Simulation summary

[HSE06] dangling bond of N3≡Ga• type near the Si3N4 interface with both polar faces of GaN, depth 0.6 Å in the GaN, Ga-polar (0001) face against Si3N4, interface 1 (remark: one site in one model): total spin magnetic moment (q = 0) = 1 μ_B, Ga–N bond length, the shortest bond of the Ga atom, in charge state 0 = 1.962 Å, IAO charge on the gallium atom (q = 0) = 0.57 e, largest Hirshfeld atomic magnetic moment, on Ga, in charge state 0 = 0.46 μ_B
[HSE06] an N vacancy near the interface of pseudomorphic Al0.25Ga0.75N on GaN(0001), 1.6 Å into the Al0.25Ga0.75N from interface 2, the N face, (000-1), of GaN against Al0.25Ga0.75N, at a site bonded to 1 Al + 3 Ga (remark: one site in one model): total spin magnetic moment (q = +1) = 0.00 μ_B, shortest Ga–Ga internuclear distance across the vacancy with defect charge q = +1 = 3.16 Å
[HSE06] oxygen vacancy with incorporated chlorine near the interface between amorphous Al2O3 and the amorphous InGaZnO4 beneath it, depth in a-Al2O3 = 1.2 Å, relative to interface 1 (remark: one site in one model): total spin magnetic moment (q = +1) = 0.00 μ_B, Cl–Ga bond length, the shortest bond of the Cl atom, in charge state +1 = 2.217 Å, IAO charge on the chlorine atom (q = +1) = -0.12 e
[HSE06] S_Mo in freestanding 1L MoS2 (2H phase, biaxial strain ε = +4%) (remark: such sites, shapes and spins missed their lab check): total spin magnetisation (q = +1) = 1 μ_B, total spin magnetisation (q = 0) = 0.0 μ_B, total spin magnetisation (q = -1) = 1 μ_B
[HSE06] silicon dangling bond with two O back-bonds and one Si back-bond near the SiO2/Si(111) interface, depth in a-SiO2 = 1.4 Å, relative to interface 1 (remark: one site in one model): total spin magnetic moment (q = 0) = 1 μ_B, Si–O bond length, the shortest bond of the Si atom, in charge state 0 = 1.647 Å, IAO charge on the silicon atom (q = 0) = 0.99 e, largest Hirshfeld atomic magnetic moment, on Si, in charge state 0 = 0.57 μ_B
[HSE06] Nb_Mo in free-standing monolayer 2H-MoSe2 (remark: such sites, shapes and spins missed their lab check): total spin magnetisation (q = +1) = 0.0 μ_B, nearest-neighbour Nb–Se distance in charge state +1 = 2.54 Å, total spin magnetisation (q = 0) = 1 μ_B, nearest-neighbour Nb–Se distance in charge state 0 = 2.54 Å, Nb Bader charge, charge state 0 = 1.53 e, total spin magnetisation (q = -1) = 0.0 μ_B
[HSE06] tin–nitrogen-vacancy complex, with tin on the boron sublattice, in a free-standing hexagonal BN monolayer (remark: such sites, shapes and spins missed their lab check): total spin magnetisation (q = +1) = 1 μ_B, nearest-neighbour Sn–N distance in charge state +1 = 2.00 Å, Sn Bader charge, charge state +1 = 1.19 e, total spin magnetisation (q = 0) = 0.0 μ_B, nearest-neighbour Sn–N distance in charge state 0 = 2.07 Å, Sn Bader charge, charge state 0 = 1.13 e
[HSE06] H_i near the amorphous SiO2/amorphous InGaZnO4 interface, model 2, z = 0.4 Å into a-SiO2 (z = 0 at interface 2), nearest bonded atoms 1 O at q = +1 and 1 Zn at q = -1 (remark: one site in one model; its depth differs with its charge): total spin magnetic moment (q = +1) = 0.00 μ_B, H–O bond length, the shortest bond of the H atom, in charge state +1 = 0.965 Å, IAO charge on the hydrogen atom (q = +1) = 0.44 e